r2SCAN+rVV10 gives a free-standing Hf0.5Zr0.5O2 slab (parent phase: polar orthorhombic Pca21, orientation: (001), cation layers: 6) (P along c, Hf/Zr alternating planes, 1×2, +P face capped with 2 OH⁻ and −P face with 2 H⁺, 2×Dy_Hf and 1×V_O per 53 Å² cell, dopants in the topmost cation layer at the OH⁻-capped +P face) (remark: not checked against measurements; includes a lasting rearrangement of the host) an E_sol(Dy) per Dy, bixbyite Dy2O3 absorbed, monoclinic HfO2 expelled of -0.287 eV per Dy. LDA on r2SCAN+rVV10 geometries predicts that a vacuum-separated HfO2 (001) slab containing 6 cation layers and constructed from the monoclinic structure (space group P21/c) (2×1 cell, bare, 2 Dy on Hf sites and 1 O vacancy per 53 Å² cell, dopants in the middle layers) (remark: not checked against measurements) has an E_sol(Dy) per Dy, bixbyite Dy2O3 absorbed, monoclinic HfO2 expelled of 0.775 eV per Dy and a size of the change in the vacuum-level discontinuity caused by doping of 0.44 eV.